First-principles data

Formula; Space group; Theory; Remark; Enthalpy of formation [eV per atom]
Au2NSr4; No. 139; MS1; doubtful: it includes the strain energy of another functional's geometry; -0.59